Simulation summary

Crystal  Case  Functional  Remark  Preferred charge state for a Fermi level at the valence band top of amorphous Si<sub>3</sub>N<sub>4</sub> [e]  Stable charge state at the CBM of amorphous Si<sub>3</sub>N<sub>4</sub> [e]
O vacancy near the interface of SiO<sub>2</sub> on Si<sub>3</sub>N<sub>4</sub>  5.1 Å into the amorphous SiO2 from interface 1, at a site bonded to 2 Si  TASK  one site in one model; shallow levels aren't counted; includes a wider rearrangement of the stack  2  0.00